DFT results

At the GGA-PBE level, O substituting for C (site 1 of 3) in TiW3Al2C2 (P-3m1) (25% O) shows a mean density of states in a window of roughly ±0.4 eV centred on E_F of 0.501 states/eV per atom.
According to r²SCAN, monoclinic BaSrAlGa7 (#8) has a mean density of states in a window of roughly ±0.4 eV centred on E_F of 0.243 states/eV per atom.